Calculated properties

Compound	Symmetry	System	experiment	Functional	Remark	Formation enthalpy [eV atom⁻¹]
MnP-type CoP	-	-	formation enthalpy -35 kcal/mol (298 K)	GGA-PBEsol	-	-0.72
Sn2CuAu	Imm2, no. 44	-	-	MACE-MPA-0 (machine-learned potential)	-	-0.10
AlGaO3	Cm, no. 8	-	-	r²SCAN	doubtful: it includes the strain energy of another functional's geometry	-2.67
vacancy-ordered double perovskite PtCs2Cl6	Fm-3m, no. 225	-	-	MACE-MPA-0 (machine-learned potential)	-	-1.40
BiScSn2Sb2Te8	-	freestanding sheet	-	PET-OMat-S (machine-learned potential)	-	-0.38
Nb2VTaO10	Pm, no. 6	-	-	GGA-PBE	-	-2.55
PtSnSe4	C2/c, no. 15	-	-	GGA-PBE	doubtful: it includes the strain energy of another functional's geometry	-0.37
GaNi2Sb	Pmn2_1, no. 31	-	-	GGA-PBE	doubtful: it includes the strain energy of another functional's geometry	-0.24
Na3WMo2O6	C2/m	-	-	GGA-PBE	-	-1.60
SnZnMgO4	Imma, no. 74	-	-	SevenNet-l3i5 (machine-learned potential)	-	-1.83
Pb3GeSi8	Cm, no. 8	-	-	r²SCAN	doubtful: it includes the strain energy of another functional's geometry	0.28
NbTaC	P3m1, no. 156	-	-	r²SCAN	-	-0.68
CaB6	Pm-3m	-	formation enthalpy -0.177 eV/atom (298 K)	rSCAN	doubtful: it includes the strain energy of another functional's geometry	-0.47
Sn3PbGe2Si2	Fmm2	-	-	LDA	-	0.17
Al16Pt7Ti6	Fm-3m, no. 225	-	-	GGA-PBE	-	-0.81
cubic antiperovskite PbSr3O	-	-	-	GGA-PBEsol	-	-1.52